CuAu-ordered GaAlAs2 (space group P-4m2), Rh on Ga's site, an ordered alloy
functional: HSE06 hybrid DFT
distance from the Rh atom to its nearest neighbour, As (charge -1): 2.44 Å
displacement of the Rh atom from the lattice site (charge -1): 0.02 Å
distance from the Rh atom to its nearest neighbour, As (charge -2): 2.43 Å
displacement of the Rh atom from the lattice site (charge -2): 0.12 Å